| crystal | space group | functional | result |
|---|---|---|---|
| CaY₃ | Pmm2 | r²SCAN | density 3.652 g/cm³; mean distance to the nearest neighbour 3.610 Å; lattice constant a 3.681 Å; lattice constant b 5.848 Å; lattice constant c 6.479 Å; shortest distance from Y to another atom 3.593 Å |
| Mo₃WN₄ | P6̄m2 | GGA-PBEsol | volume 9.9 Å³ per atom |